| Formula | System | Method | Remark | IE shift vs. bare film (from bulk E_v, avg. of both faces) [eV] |
|---|---|---|---|---|
| polar o-phase (Pca21) Hf0.5Zr0.5O2 (111) film with 5 layers of metal ions and vacuum on both sides | [001] polar axis, Hf and Zr on alternating atomic planes, coverage per 45 Å² of 1 OH⁻ (positive face) and 1 H⁺ (negative face) | one-shot HSE06 on r2SCAN+rVV10 orbitals and geometries | not checked against measurements; sensitive to the arrangement of H | -0.62 |
| polar o-phase (Pca21) HfO2 (101) film with 8 layers of metal ions and vacuum on both sides | polar axis along c, 3 HF adsorbed on each surface per 36 Å² cell | one-shot HSE06 on r2SCAN+rVV10 orbitals and geometries | not checked against measurements; it may have no barrier to the lower form; sensitive to the arrangement of H; only metastable | 0.80 |
| free-standing (100) slab of antipolar orthorhombic (Pbca) ZrO2 with 6 cation layers | hkl in the 10.1 × 5.3 × 5.1 Å cell setting, 3 H2O/27 Å² adsorbed on each face | one-shot HSE06 on r2SCAN+rVV10 orbitals and geometries | not checked against measurements; some molecules are loosely bound and turn easily; sensitive to the arrangement of H | -1.28 |